{"compound": "cubic SnCu₄Au", "space_group": "F-43m, #216", "method": "HSE06", "density of states within about 0.4 eV of the Fermi energy [states/eV per atom]": 0.319}
{"compound": "tetragonal SnInCa₄Ge₄", "space_group": "P4/m, #83", "method": "PBEsol", "calculated bandgap energy [eV]": 0.00}
{"compound": "tetragonal ZnPt₅", "space_group": "P4/mmm, #123", "method": "r²SCAN", "lattice constant a [Å]": 2.775, "c [Å]": 11.63, "theoretical density [g/cm^3]": 19.30, "average nearest-neighbor distance [Å]": 2.719, "shortest nearest-neighbor distance [Å]": 2.662}
{"compound": "monoclinic ordered Al₀.₆In₀.₄As₀.₄Sb₀.₆", "space_group": "Cm, #8", "method": "r²SCAN", "theoretical density [g/cm^3]": 4.738, "average nearest-neighbor distance [Å]": 2.561, "lattice constant a [Å]": 14.35, "cell length b [Å]": 4.356, "c [Å]": 10.62, "lattice angle β of the conventional cell [degrees]": 119.3}
{"compound": "orthorhombic CaTeO₄", "space_group": "Pbcn, #60", "system": "Cu substituting for Ca, 1 in 8", "method": "r2SCAN+D3(BJ)", "M_tot per cell [μB]": 1, "maximum local spin moment [μB]": 0.712}
{"compound": "LaSnSe", "space_group": "P4/nmm", "system": "(100) surface, 8.4 Å film", "method": "BEEF-vdW", "remark": "doubtful: it includes the strain energy of another functional's geometry", "γ_surf [J m-2]": 0.82}
{"compound": "tetragonal In₂Hg₂Sr", "space_group": "I4/mmm, #139", "system": "(100) slab, 6.9 Å film", "method": "r²SCAN", "γ_surf [J m-2]": 0.67}
{"compound": "monoclinic MnN₄H₈Cl₂", "space_group": "C2/m, #12", "system": "neutral vacant Cl site, 45-atom cell", "method": "GW (G₀W₀@r2SCAN)", "remark": "doubtful", "calculated max. energy gap near E_F [eV]": 1.755}
{"compound": "6H-ZnS", "space_group": "P63mc", "experiment": "a = 3.821, c = 18.73 Å (6H)", "method": "r²SCAN", "lattice constant a [Å]": 3.809, "c [Å]": 18.69}
{"compound": "orthorhombic Al₆CuCo₅", "space_group": "Cmmm, #65", "system": "Mn substituting for Co (site 3 of 3), 10% Mn", "method": "r²SCAN", "density of states within about 0.4 eV of the Fermi energy [states/eV per atom]": 0.426, "spin polarization near the Fermi level [%]": 4.94, "maximum local spin moment [μB]": 2.899}
{"compound": "BaCuSnSb", "space_group": "Cmcm", "system": "(100) surface, 11.8 Å film", "method": "HSE06", "remark": "doubtful: it includes the strain energy of another functional's geometry", "γ_surf [J m-2]": 0.70}
{"compound": "cubic ordered Ba₀.₅Sr₀.₅", "space_group": "Fd-3m, #227", "system": "(110) slab, 10.1 Å film", "method": "HSE06", "work function [eV]": 2.40}